r²SCAN gives intermetallic La₂MgAg₃Ga₄ (P4̄m2) a C_abs/V of a small sphere in water (400–700 nm) of 21 μm²/μm³ and a C_abs/V of a small sphere in water (700–1350 nm) of 6.2 μm²/μm³.